compound; symmetry; case; functional; remark; result
L21 CuNi2Sn; -; uniaxial [110] strain of +1%; r²SCAN+SOC; -; "DOS near E_F (about ±0.2 eV) 0.527 states/eV per atom; mean carrier speed at the Fermi energy 6.339 10⁵ m/s; E_strain 0.258 meV/atom; uniaxial tensile stress (negative in compression) 0.355 GPa"
Lu2SeSi; R-3m, rhombohedral; in the unit cell of Sc2SiSe; DFT (PBEsol); -; "DOS near E_F (about ±0.2 eV) 0.272 states/eV per atom; mean carrier speed at the Fermi energy 5.123 10⁵ m/s"
Ge2Ir3SiV3; P-62m, hexagonal; -; r²SCAN-L; -; "DOS near E_F (about ±0.2 eV) 0.578 states/eV per atom; spin polarization P close to the Fermi level 32.52 %; largest local magnetic moment (spin contribution) 1.660 Bohr magnetons"
antifluorite Mg2Sn; Fm-3m, cubic; -; DFT-LDA; -; DOS near E_F (about ±0.2 eV) 0.073 states/eV per atom
C3Ti2Zr; Immm, orthorhombic; -; MS2; -; DOS near E_F (about ±0.2 eV) 0.138 states/eV per atom
Ag3TiZr2; P4/mmm, tetragonal; in the unit cell of Zr2TiZn3; WC; -; "DOS near E_F (about ±0.2 eV) 1.185 states/eV per atom; spin polarization P close to the Fermi level 3.98 %; largest local magnetic moment (spin contribution) 0.723 Bohr magnetons"
Fe2NiPt2Rh3; Pmm2, orthorhombic; -; DFT-LDA; doubtful; DOS near E_F (about ±0.2 eV) 1.527 states/eV per atom
Au2LaPt; C2/c, monoclinic; pressure: 3 GPa; AM05; -; DOS near E_F (about ±0.2 eV) 0.425 states/eV per atom
SrPd5Ge2; Immm; +3.6% biaxial strain in the (001) plane; TM; -; DOS near E_F (about ±0.2 eV) 0.447 states/eV per atom
BaSr5; P4/mmm, tetragonal; in the unit cell of Sr5Ca; hybrid DFT (HSE06); -; DOS near E_F (about ±0.2 eV) 0.879 states/eV per atom
Ga3N2Sn2Ti; P3m1, trigonal; -; r²SCAN+SOC; -; DOS near E_F (about ±0.2 eV) 0.348 states/eV per atom
GeSbTe2Zr2; P-4m2, tetragonal; -; MS-PBEl; -; DOS near E_F (about ±0.2 eV) 0.338 states/eV per atom
C4NbTaV2; C2/m, monoclinic; -; OFR2; -; DOS near E_F (about ±0.2 eV) 0.436 states/eV per atom
PtV; Pm-3m, cubic; in the unit cell of TiPt; WC; -; "DOS near E_F (about ±0.2 eV) 1.804 states/eV per atom; mean carrier speed at the Fermi energy 2.873 10⁵ m/s; spin polarization P close to the Fermi level 48.58 %; largest local magnetic moment (spin contribution) 1.644 Bohr magnetons"
Au3Ga; Immm, orthorhombic; -; SCAN+rVV10; -; "DOS near E_F (about ±0.2 eV) 0.226 states/eV per atom; mean carrier speed at the Fermi energy 8.924 10⁵ m/s"
Ag4HfSc5; P4/mmm, tetragonal; -; r²SCAN+rVV10; -; DOS near E_F (about ±0.2 eV) 0.809 states/eV per atom
K2BaPtO4; I-4m2; -1% biaxial strain in the (001) plane; DFT (PBEsol); -; "DOS near E_F (about ±0.2 eV) 1.373 states/eV per atom; E_strain 2.080 meV/atom; mean biaxial stress (tension positive) -1.996 GPa"
AgCu5Ru2; P3m1, trigonal; uniaxial [0001] strain of -1.5%; LAK; -; "DOS near E_F (about ±0.2 eV) 0.751 states/eV per atom; E_strain 2.396 meV/atom; uniaxial tensile stress (negative in compression) -2.891 GPa"
Ag2In2MgSr; P-3m1, trigonal; -0.5% (0001) biaxial strain; r²SCAN+SOC; -; "DOS near E_F (about ±0.2 eV) 0.392 states/eV per atom; mean biaxial stress (tension positive) -0.737 GPa"
MoTiV4; F-43m, cubic; -; DFT-LDA; doubtful: the average over energy may be far from the value at the Fermi level itself, and can even change the other way; DOS near E_F (about ±0.2 eV) 1.632 states/eV per atom
Cl6Hf2Li; P-31m, trigonal; -; OFR2; -; DOS near E_F (about ±0.2 eV) 0.784 states/eV per atom
ZrPo; P63/mmc; +0.5% uniaxial strain along [1-100]; DFT (r2SCAN); -; "DOS near E_F (about ±0.2 eV) 0.342 states/eV per atom; E_strain 0.164 meV/atom; uniaxial tensile stress (negative in compression) 0.373 GPa"
Ti4VC2N3; R3m; -; AM05; -; DOS near E_F (about ±0.2 eV) 0.338 states/eV per atom
RhTi2; I4/mmm, tetragonal; uniaxial [001] strain of +1.5%; MS-PBEl; -; "DOS near E_F (about ±0.2 eV) 0.434 states/eV per atom; mean carrier speed at the Fermi energy 4.306 10⁵ m/s; E_strain 1.673 meV/atom; uniaxial tensile stress (negative in compression) 2.678 GPa"
Au4Cu3Pt; Pmmm, orthorhombic; -; DFT (PBEsol); -; DOS near E_F (about ±0.2 eV) 0.330 states/eV per atom
CdSe5Zn4; I4/mmm, tetragonal; in the unit cell of PbZn4Se5; GAM; -; DOS near E_F (about ±0.2 eV) 0.359 states/eV per atom
LaGe3; P63/mmc; -; DFT (r2SCAN); doubtful; DOS near E_F (about ±0.2 eV) 0.321 states/eV per atom
In5N3PAs; R3m; -; rMS-RPBEl; doubtful; DOS near E_F (about ±0.2 eV) 0.075 states/eV per atom
AlIr2V; Fm-3m, cubic; -; DFT (r2SCAN); -; "DOS near E_F (about ±0.2 eV) 0.840 states/eV per atom; mean carrier speed at the Fermi energy 1.542 10⁵ m/s; spin polarization P close to the Fermi level 94.42 %; largest local magnetic moment (spin contribution) 1.576 Bohr magnetons"
Hg2P2Yb; P-3m1, trigonal; -; DFT (PBEsol); doubtful: the average over energy may be far from the value at the Fermi level itself, and can even change the other way; DOS near E_F (about ±0.2 eV) 0.520 states/eV per atom
C2SeTi4Zr; P-6m2, hexagonal; -; DFT (PBEsol); -; DOS near E_F (about ±0.2 eV) 0.413 states/eV per atom
Co3Fe3Ni; I4mm, tetragonal; +2.4% (110) biaxial strain; DFT (PBEsol); -; "DOS near E_F (about ±0.2 eV) 0.950 states/eV per atom; spin polarization P close to the Fermi level -48.30 %; largest local magnetic moment (spin contribution) 2.498 Bohr magnetons; E_strain 5.144 meV/atom; mean biaxial stress (tension positive) 2.859 GPa"